Formula & Space group & Functional & Remark & Result \\
\hline
tetragonal K$_2$GaF$_5$ & P4/mmm, no. 123 & hybrid DFT (HSE06) & doubtful & hole mass (harmonic mean over directions) 4.399 m_e \\
monoclinic CaIn$_2$Sb & C2/m, no. 12 & PET-OMat-S (machine-learned potential) & - & volume 27.7 Å³ per atom \\